Task: estimate the r2SCAN+SOC result for barium hexafluorogermanate in No. 166.
Answer: valence spin splitting 0.00 meV, valence spin splitting coefficient α 0.00 eV Å, conduction spin splitting 0.00 meV and conduction spin splitting coefficient α 0.00 eV Å

Q: What does r2SCAN+SOC give for SrMoON2 in P1?
A: The valence spin splitting is 0.00 meV and the conduction spin splitting is 5 meV.

Q: What does r2SCAN+SOC give for Li$_{5}$GeP$_{3}$ in No. 14?
A: The valence spin splitting is 0.00 meV, the valence spin splitting coefficient α is 0.00 eV Å, the conduction spin splitting is 0.00 meV and the conduction spin splitting coefficient α is 0.00 eV Å.

Task: estimate the r2SCAN+SOC result for Tl3PbBr5 in P41.
Answer: valence spin splitting 13 meV, conduction spin splitting 76 meV and conduction spin splitting coefficient α 0.30 eV Å

Q: What does r2SCAN+SOC give for C$_{36}$H$_{22}$F$_{10}$ in No. 2?
A: The valence spin splitting is 0.00 meV, the valence spin splitting coefficient α is 0.00 eV Å, the conduction spin splitting is 0.00 meV and the conduction spin splitting coefficient α is 0.00 eV Å.

Q: What does r2SCAN+SOC give for BiFrO3 in R-3?
A: The valence spin splitting is 0.00 meV, the valence spin splitting coefficient α is 0.00 eV Å, the conduction spin splitting is 0.00 meV and the conduction spin splitting coefficient α is 0.00 eV Å.

Task: estimate the r2SCAN+SOC result for TlAlOS in No. 29.
Answer: valence spin splitting 0.00 meV and conduction spin splitting 59 meV

Q: What does r2SCAN+SOC give for α-stannous fluoride?
A: The valence spin splitting is 0.00 meV, the valence spin splitting coefficient α is 0.00 eV Å, the conduction spin splitting is 0.00 meV and the conduction spin splitting coefficient α is 0.00 eV Å.

Q: What does r2SCAN+SOC give for Fr$_{3}$(B$_{12}$H$_{12}$)At in No. 166?
A: The valence spin splitting is 0.00 meV, the valence spin splitting coefficient α is 0.00 eV Å, the conduction spin splitting is 0.00 meV and the conduction spin splitting coefficient α is 0.00 eV Å.

Task: estimate the r2SCAN+SOC result for C$_{14}$H$_{17}$N$_{3}$O$_{5}$ in No. 2.
Answer: valence spin splitting 0.00 meV, valence spin splitting coefficient α 0.00 eV Å, conduction spin splitting 0.00 meV and conduction spin splitting coefficient α 0.00 eV Å

Task: estimate the r2SCAN+SOC result for Tl$_{3}$NbS$_{4}$ in No. 217.
Answer: valence spin splitting 0.00 meV, valence spin splitting coefficient α 0.13 eV Å, conduction split off energy 0.25 eV and conduction spin splitting 0.00 meV

Q: What does r2SCAN+SOC give for C$_{5}$H$_{12}$ClNO in No. 14?
A: The valence spin splitting is 0.00 meV, the valence spin splitting coefficient α is 0.00 eV Å, the conduction spin splitting is 0.00 meV and the conduction spin splitting coefficient α is 0.00 eV Å.

Task: estimate the r2SCAN+SOC result for Sr$_{2}$CaPN in No. 123.
Answer: valence spin splitting 0.00 meV, valence spin splitting coefficient α 0.00 eV Å, conduction spin splitting 0.00 meV and conduction spin splitting coefficient α 0.00 eV Å

Task: estimate the r2SCAN+SOC result for Rb$_{2}$UO$_{2}$F$_{4}$ in No. 12.
Answer: valence spin splitting 0.00 meV, valence spin splitting coefficient α 0.00 eV Å, conduction spin splitting 0.00 meV and conduction spin splitting coefficient α 0.00 eV Å

Q: What does r2SCAN+SOC give for iridium(III) iodide in No. 12?
A: The valence spin splitting is 0.00 meV, the valence spin splitting coefficient α is 0.00 eV Å, the conduction spin splitting is 0.00 meV and the conduction spin splitting coefficient α is 0.00 eV Å.

Task: estimate the r2SCAN+SOC result for CsKSiF$_{6}$ in No. 149.
Answer: valence spin splitting 0.00 meV and conduction spin splitting 0.00 meV

Q: What does r2SCAN+SOC give for LiTiPdGa in No. 216?
A: The valence spin splitting is 11 meV, the conduction spin splitting is 0.00 meV and the conduction spin splitting coefficient α is 0.07 eV Å.

Q: What does r2SCAN+SOC give for BaSrAuSb in F-43m?
A: The valence spin splitting is 6 meV, the valence spin splitting coefficient α is 0.46 eV Å and the conduction spin splitting is 1 meV.

Q: What does r2SCAN+SOC give for Rb2NaNbS4 in P-1?
A: The valence spin splitting is 0.00 meV, the valence spin splitting coefficient α is 0.00 eV Å, the conduction spin splitting is 0.00 meV and the conduction spin splitting coefficient α is 0.00 eV Å.

Q: What does r2SCAN+SOC give for C4H10BrNO in P21/c?
A: The valence spin splitting is 0.00 meV, the valence spin splitting coefficient α is 0.00 eV Å, the conduction spin splitting is 0.00 meV and the conduction spin splitting coefficient α is 0.00 eV Å.

Task: estimate the r2SCAN+SOC result for Ca$_{4}$O$_{3}$F$_{2}$ in No. 12.
Answer: valence spin splitting 0.00 meV, valence spin splitting coefficient α 0.00 eV Å, conduction spin splitting 0.00 meV and conduction spin splitting coefficient α 0.00 eV Å

Q: What does r2SCAN+SOC give for MgAs2 in I4122?
A: The valence spin splitting is 0.00 meV, the valence spin splitting coefficient α is 0.12 eV Å, the conduction spin splitting is 0.00 meV and the conduction spin splitting coefficient α is 0.09 eV Å.

Task: estimate the r2SCAN+SOC result for CsAgGa$_{2}$Cl$_{8}$ in No. 147.
Answer: valence spin splitting 0.00 meV, valence spin splitting coefficient α 0.00 eV Å, conduction spin splitting 0.00 meV and conduction spin splitting coefficient α 0.00 eV Å

Q: What does r2SCAN+SOC give for α-PbO2-type germanium dioxide in No. 60?
A: The valence spin splitting is 0.00 meV, the valence spin splitting coefficient α is 0.00 eV Å, the conduction spin splitting is 0.00 meV and the conduction spin splitting coefficient α is 0.00 eV Å.

Q: What does r2SCAN+SOC give for Rb2ZnBiH in P21/m?
A: The valence spin splitting is 0.00 meV, the valence spin splitting coefficient α is 0.00 eV Å, the conduction spin splitting is 0.00 meV and the conduction spin splitting coefficient α is 0.00 eV Å.

Q: What does r2SCAN+SOC give for K$_{2}$Zr(AsO$_{4}$)$_{2}$ in No. 147?
A: The valence spin splitting is 0.00 meV, the valence spin splitting coefficient α is 0.00 eV Å, the conduction spin splitting is 0.00 meV and the conduction spin splitting coefficient α is 0.00 eV Å.

Task: estimate the r2SCAN+SOC result for C$_{10}$H$_{8}$CdN$_{2}$O$_{2}$S$_{2}$ in No. 14.
Answer: valence spin splitting 0.00 meV, valence spin splitting coefficient α 0.00 eV Å, conduction spin splitting 0.00 meV and conduction spin splitting coefficient α 0.00 eV Å

Task: estimate the r2SCAN+SOC result for KLiTeI$_{6}$ in No. 149.
Answer: valence spin splitting 110 meV and conduction spin splitting 270 meV

Q: What does r2SCAN+SOC give for zirconium diselenide in No. 194?
A: The valence spin splitting is 0.00 meV, the valence spin splitting coefficient α is 0.00 eV Å, the conduction spin splitting is 0.00 meV and the conduction spin splitting coefficient α is 0.00 eV Å.

Task: estimate the r2SCAN+SOC result for C$_{10}$H$_{11}$Cl$_{4}$GaN$_{2}$ in No. 36.
Answer: valence spin splitting 0.00 meV and conduction spin splitting 0.00 meV

Q: What does r2SCAN+SOC give for InVO$_{2}$(SeO$_{3}$)$_{2}$ in No. 6?
A: The valence spin splitting is 0.00 meV and the conduction spin splitting is 0.00 meV.

Task: estimate the r2SCAN+SOC result for C$_{14}$H$_{9}$F$_{5}$N$_{2}$O$_{2}$ in No. 4.
Answer: valence spin splitting 0.00 meV and conduction spin splitting 0.00 meV